Computed values

Task: estimate the HSE06 hybrid DFT result for a Pt atom occupying a Mg lattice site (Pt_Mg) in cubic ordered Mg0.125Zn0.875Se (F-43m) (ordered alloy).
Answer: nearest-neighbour distance dNN of Pt (neighbour: Se), charge +1 2.45 Å, Pt dopant offset from the lattice site at q = +1 0.02 Å, nearest-neighbour distance dNN of Pt (neighbour: Se), charge 0 2.47 Å, Pt dopant offset from the lattice site at q = 0 0.21 Å, nearest-neighbour distance dNN of Pt (neighbour: Se), charge -1 2.49 Å and Pt dopant offset from the lattice site at q = -1 0.14 Å

Q: What does DD-RSH-CAM give for a Pt atom occupying a Zn lattice site (Pt_Zn) in cubic ordered Mg0.25Zn0.75Se (P-43m) (ordered alloy)?
A: The nearest-neighbour distance dNN of Pt (neighbour: Se), charge -2 is 2.40 Å and the Pt dopant offset from the lattice site at q = -2 is 1.09 Å.